First-principles data

MnRhPdSn (I-4m2) by DFT (r2SCAN) -> ω_p 3.97 eV, square root of the mean-square Fermi velocity 5.14 ×10⁵ m/s, product of electrical resistivity ρ and carrier mean free path λ 16.7 ×10⁻¹⁶ Ω m², minimum plasma frequency 2.53 eV, plasma frequency along the direction where it is highest 4.52 eV, ρλ along the most favorable axis 13.2 ×10⁻¹⁶ Ω m²
Sn5SbTe4 (I4/mmm) by r2SCAN+rVV10 -> ω_p 3.05 eV, square root of the mean-square Fermi velocity 6.49 ×10⁵ m/s, product of electrical resistivity ρ and carrier mean free path λ 36.7 ×10⁻¹⁶ Ω m², minimum plasma frequency 2.46 eV, plasma frequency along the direction where it is highest 3.31 eV, ρλ along the most favorable axis 30.9 ×10⁻¹⁶ Ω m²
Ca3Ir2Si3 (Cmcm) by DFT (r2SCAN) -> ω_p 3.25 eV, square root of the mean-square Fermi velocity 4.09 ×10⁵ m/s, product of electrical resistivity ρ and carrier mean free path λ 20.7 ×10⁻¹⁶ Ω m², minimum plasma frequency 1.76 eV, plasma frequency along the direction where it is highest 4.49 eV, ρλ along the most favorable axis 11.7 ×10⁻¹⁶ Ω m²
Sc5WRu6 (Cmmm) by DFT (r2SCAN) -> ω_p 5.24 eV, square root of the mean-square Fermi velocity 6.42 ×10⁵ m/s, product of electrical resistivity ρ and carrier mean free path λ 12.5 ×10⁻¹⁶ Ω m², minimum plasma frequency 5.10 eV, plasma frequency along the direction where it is highest 5.49 eV, ρλ along the most favorable axis 11.7 ×10⁻¹⁶ Ω m²